| formula | symmetry | system | method | remark | result |
|---|---|---|---|---|---|
| HfN | Fm-3m | Os migration by the interstitial mechanism | PBEsol on r²SCAN geometries | not checked against measurements | 3D migration barrier 0.52 eV; solution energy at the highest saddle point, relative to bulk Os 11.40 eV; energy cost of the true interstitial over the most stable form, where it replaces a host atom on its site 0.08 eV; diffusion barrier between interstitial sites, excluding paths that rest on a host atom's site 0.44 eV |
| (111) face of bare gold | - | ordered monolayer of the alkyne C14H26 (R-C≡CH → RCC* + ½ H2, R = dodecyl) | r²SCAN+rVV10 on rev-vdW-DF2 geometries | not checked against measurements; without the herringbone reconstruction; a small difference, which magnifies errors | grafting energy per additional molecule between grafting densities of 3.92 and 4.58 nm⁻² (negative = favourable) -0.7 eV; grafting energy per additional molecule between grafting densities of 4.58 and 5.49 nm⁻² (negative = favourable) -0.9 eV |
| SiH3Cl adsorbed on Ni/Si-terminated NiSi(111) precovered with 1.9 Me-amd per nm² | - | 1.54 nm² cell, Me-amd: N,N'-dimethylacetamidinate | rev-vdW-DF2 | this method missed its lab check on clean surfaces; an adsorbed state may be short-lived; the search may have missed a lower arrangement of the layer | ΔE_ads (negative for stable adsorption) -0.49 eV |
| orthorhombic perovskite O3PbZr | Pbam, orthorhombic | As at an interstitial site, chemical potentials referenced to the elemental phases | r²SCAN with HSE06 band edges | a lower state may be missing; not checked against measurements | defect formation energy E^f for a mid-gap Fermi level 2.99 eV; favored charge state for the Fermi level at the gap center 3 e |
| unsupported 6-cation-layer slab model of the rutile (P42/mnm) TiO2 (110) surface | - | 2×1 lateral cell (38 Å²), no adsorbates, 1 substitutional Ce at Ti sites, dopants in cation layer 1 from the surface | r²SCAN+rVV10 | not checked against measurements; the k-mesh can miss a band edge | ionization potential (IP) at the face nearest the dopants 5.86 eV; far-side ionization potential (IP) 7.63 eV; surface electron affinity on the side of the slab closer to the dopants 4.49 eV; surface electron affinity on the side of the slab furthest from the dopant atoms 6.26 eV; calculated bandgap energy (counting any surface states) 1.37 eV |
| α-AlF3(01-12) with one added AlF3 unit | - | reaction Al(CF3COO)3* → Al(CF3COO)3(g) at the added Al atom (originally bonded to 5 F), 1.92 nm² cell | HSE06-D3(BJ)//r²SCAN+rVV10 | not checked against measurements; a state may be metastable | energy to desorb the etch product 3.89 eV |
| rock-salt PbSe | Fm-3m, cubic | Li at an interstitial site, dopant-favourable growth limit, μ_Li − μ_Li(elemental) = -1.47 eV | r²SCAN+rVV10 with HSE06 band edges + a hydrogenic model with r²SCAN's band mass | a lower state may be missing; not checked against measurements | formation energy in the 0 charge state with the Fermi level at the valence band maximum 0.92 eV |
| monoclinic HfO2(-111), hydroxylated with 2.3 nm⁻² terminal OH, 2.3 nm⁻² bridging OH and 2.3 nm⁻² H2O | - | reaction O-H* + AlMe3 → O-AlMe2* + CH4 (first ligand exchange), lateral cell area of 1.31 nm² | ωB97M-V//r²SCAN+rVV10 | r2SCAN+rVV10 missed its lab check on barriers; other bonds change too | energy barrier measured from the adsorbed state 0.65 eV |
| wurtzite AlN | P63mc | Mg on Al's site next to Y on Al's site, charge +1, spin 1, about C1 symmetry, nucleus: Al with 4 N at 1.85 to 1.91 Å, 1.91 Å from the atom with the most spin | DD-PBE0 on HSE06 geometries | - | e²qQ/h of ²⁷Al 6.97 MHz; net spin within the atom's Voronoi cell -0.003 electrons |
| reaction Ni(EtCp)2* → Ni(EtCp)* + (EtCp)* on Al/Ni-terminated NiAl(110) precovered with 11.0 H per nm² | - | lateral cell area: 1.64 nm² | optB88-vdW//rev-vdW-DF2 | the same calculation in rev-vdW-DF2 missed its lab check on clean surfaces' barriers | forward barrier E_a,fwd, referenced to the adsorbed reactant 0.60 eV |
| α-cristobalite SiO2(101) with 4.9 Q3 silanols (single Si-OH) per nm² | - | reaction O-GaCl2* + H → O-GaCl* + HCl (ligand's removal by a hydrogen atom; following O-H* + GaCl3 → O-GaCl2* + HCl; the grafted Ga is bonded to one O and one OH of the surface), lateral cell area of 1.63 nm² | RPBE//r²SCAN+rVV10 | not checked against measurements | energy barrier measured from the adsorbed state 0.16 eV; E_TS − E(separated reactants) 0.22 eV; reverse barrier from the adsorbed products 0.74 eV; max(E_j − E_i) over all states i and later states j of the reaction path, including the desorbed state 0.22 eV |
| InAlP2 (P-4m2) with Se on 3.12% of the P sites (6.8×10²⁰ cm⁻³) | - | ordered alloy, periodic array of neutral dopants, at the undoped r2SCAN lattice, no spin-orbit coupling | HSE06 on r²SCAN geometries | not checked against measurements | Fermi velocity relative to that of the undoped band, corrected for supercell zone folding 1.04; spectral weight retained by the unfolded band at E_F 85 %; relative Se weight in the band's Fermi-surface states 3.4 %; site-projected band weight at the Fermi surface (replaced atom, before doping) 1.2 % |
| reaction Ir(hfac)(CO)2* → Ir(CO)2* + hfac* on Ir(211) precovered with 7.7 O per nm² | - | 1.82 nm² cell, hfac: hexafluoroacetylacetonate | rev-vdW-DF2 | this method missed its lab check on clean surfaces' barriers; it binds differently on the clean surface | transition-state energy relative to that on the clean surface, both referenced to the gas phase 3.48 eV |
| adsorbate-free Cu(110) | - | reaction N2H4 → NHNH2* + H* (dissociative adsorption), lateral cell area of 1.08 nm² | RPBE//r²SCAN+rVV10 | not checked against measurements | adsorption energy prior to reaction, negative for binding -0.46 eV; reaction energy relative to the separated reactants 0.13 eV; energy of the product at the best site found, relative to the separated reactants -0.01 eV |
| V_Ga near the interface of Al2SiO5 with the (0001) face of GaN | - | 6.1 Å deep in GaN from interface 1, the Ga-polar (0001) face of GaN in contact with Al2SiO5, 4-fold N coordinated | TASK | one site in one model; the same calculation in HSE06 missed its lab check | trap energy E_T − E_V for the 0/-1 transition, with respect to the GaN valence band 0.77 eV; trap energy E_T − E_V for the -1/-2 transition, with respect to the GaN valence band 1.22 eV; trap energy E_T − E_V for the -2/-3 transition, with respect to the GaN valence band 1.64 eV |
| N in a subsurface interstice of ferromagnetic Ni(111) | - | weakest-bound of 2 N_ads per cell (4.2 nm⁻²) taken to its lowest-energy site with depth between 2.15 and 4.3 Å, the rest remaining N_ads | rev-vdW-DF2 | - | lowest of the three vibrational frequencies of N (host atoms fixed) 567 1/cm; second lowest of the three N normal-mode frequencies in a rigid host 570 1/cm; N local vibrational mode (LVM) frequency, highest of three, host frozen 586 1/cm |
| aqueous-phase scission of the Si-N linkage of the cluster Si(NH2)2(OH)-NHSiH3 (model for silicon nitride) by NH2OH, with O as the attacking atom | - | 3 additional explicit water molecules, 1 M etchant, associative mechanism | r²SCAN-D4/SMD//B3LYP-D4 | this method missed its lab check | Int3 adduct free energy vs. free reactants (25 °C) 35.2 kJ mol⁻¹ |
| amorphous Ga-Zn-O with Ga:Zn = 1:1 | - | O atom (neighbours Zn at 1.93 Å (which has 4 O), Ga at 1.95 Å (4 O), Zn at 2.07 Å (4 O), Zn at 2.16 Å (4 O)), pristine structure from quench run 8, 1 eV line broadening, absolute energy scale set by the measured peak of ZnO | LAK with a full core hole on r²SCAN geometries | not checked against measurements; a learned potential made the glass | oxygen K-shell absorption cross-section σ at the spectrum's only peak 1.39 Mb |
| Al2MgO4 spinel | Fd-3m, cubic | Pb substitutional on Mg | hybrid DFT (HSE06) | a further charge may be stable | maximum stable charge state 2 e; lowest value of q among the stable charge states 0.00 e |
| Mo(110) slab with a p(2×1) array of O adatoms in threefold-coordinated hollows (½ monolayer) | - | C atom (bonded to 2 H, O and C; C-O 1.44 Å, C-C 1.51 Å; one of 2 alike) of intact adsorbed Si(OEt)4, adsorbed at an areal density of 0.89/nm² | r²SCAN on r²SCAN+rVV10 geometries | at best metastable, as a reacted form is lower | Bader charge on C in the ground state 0.46 e |
| isolated Fe adatom at the A step of stepped Ru(0001) (square microfacet) | - | - | transition-state theory on r²SCAN+rVV10 with PBEsol's prefactor | this method missed its lab check on barriers; the slab's magnetism may be an artefact | edge-diffusion jump rate per path along the base of the step at 25 °C 72 s⁻¹; edge-diffusion jump rate per path along the base of the step at 100 °C 11000 s⁻¹; edge-diffusion jump rate per path along the base of the step at 250 °C 3.7e+06 s⁻¹; edge-diffusion jump rate per path along the base of the step at 400 °C 9.1e+07 s⁻¹ |
| zinc-blende AsGa | - | Mn substitutional on Ga, q = 0, S = 2, approx. C3v | hybrid DFT (HSE06) | - | integrated spin density summed over all As sites -0.68 electrons; integrated spin density summed over all Ga sites 0.07 electrons; integrated spin density summed over all Mn sites 4.61 electrons |
| Zr diffusion along the Cu(111)/Si-terminated 3C-SiC(111) coincidence interface | - | lattices matched 13:9 by surface cells, in-plane rotation 13.9°, SiC lattice strained to fit by -1.4% and -1.4% | DFT (PBEsol) | the same calculation in r2SCAN missed its lab check; an idealized interface; may depend on the cell's width | relative stability of the Zr_Cu–V_Cu pair (energy above the most stable Zr state there) 0.72 eV |
| bilayer of GaSe-type In2SeTe (Se-In-In-Te from the bottom) in AbbA CbbC stacking | - | stacking sequence read from the bottom up, capital letters denote anions | HSE06-D3(BJ) on r²SCAN+rVV10 geometries | not checked against measurements; sensitive to the layer spacing, which this method didn't relax | stacking energy relative to AbbA BaaB -14.74 meV per unit cell |